{"compound": "Co₈S₉Cl₆₀", "space_group": "P2", "method": "r2SCAN", "heat of formation [eV atom⁻¹]": -0.47}
{"compound": "LiNi2FeO6", "space_group": "R-3", "method": "r2SCAN+U", "mass per unit volume [g/cc]": 4.40, "energy relative to competing phases [meV atom⁻¹]": 110}
{"compound": "K₂CO₂(CO₃)", "space_group": "Amm2", "method": "r2SCAN", "magnetic moment per atom [μ_B/atom]": 0.00}
{"compound": "AgBe₂Zn₂P₃", "space_group": "R-3m", "method": "r2SCAN", "computed VBM–CBM gap [eV]": 0.00}
{"compound": "Mg3Pd3SnSb2", "space_group": "I-4m2", "method": "r2SCAN, from the optical spectrum", "plasma frequency of the conduction electrons [eV]": 5.82}
{"compound": "Ca₂Pd₃", "space_group": "Immm", "method": "r2SCAN", "heat of formation [eV atom⁻¹]": -0.69}
{"compound": "HfBiH", "space_group": "P4/nmm", "method": "PBEsol", "room-temperature resistivity [micro-ohm cm]": 60.5}
{"compound": "ZnSe8", "space_group": "C2", "method": "r2SCAN+rVV10", "computed direct band gap [eV]": 1.07}
{"compound": "Mo₄Ni₃Al₅B₄", "space_group": "Pmm2", "method": "r2SCAN", "heat of formation [eV atom⁻¹]": -0.52}
{"compound": "ordered Sn₀.₅Ge₀.₅Se", "space_group": "Pmc2₁", "method": "HSE06", "computed direct band gap [eV]": 1.48, "computed band gap with SOC [eV]": 1.10}
{"compound": "NaAl₆Ge", "space_group": "Cmcm", "method": "r2SCAN+rVV10", "magnetic moment per atom [μ_B/atom]": 0.00}
{"compound": "Ti3O", "space_group": "R-3", "method": "r2SCAN", "heat of formation [eV atom⁻¹]": -1.52}